DFT results

Q: What does PBE0 give for HgSiF6 (space group R-3)?
A: The V/N is 13.5 A^3/atom.

Task: estimate the PET-OMat-S (machine-learned potential) result for LaAuGa6 (space group P4/mmm, #123).
Answer: V/N 20.4 A^3/atom

Q: What does GGA-PBEsol give for Ti2Ta5Hf (space group I4/mmm, #139)?
A: The V/N is 17.7 A^3/atom.

Q: What does TM give for ordered TaW0.5Mo0.5C2 (space group Pmm2, #25)?
A: The V/N is 10.9 A^3/atom.

Q: What does rev-vdW-DF2 give for In4Sn (space group C2/m, #12)?
A: The V/N is 26.9 A^3/atom.

Q: What does GGA-PBEsol give for Hg4ZnS2Te3 (space group R3m)?
A: The V/N is 29.4 A^3/atom.

Q: What does BLYP give for Na3Ag3Sb2 (space group R-3m, #166)?
A: The V/N is 28.3 A^3/atom.

Q: What does r²SCAN give for ordered Ga0.75Al0.25P0.25As0.75 (space group Pmm2, #25) (+0.5% biaxial strain in the (001) plane)?
A: The V/N is 22.3 A^3/atom.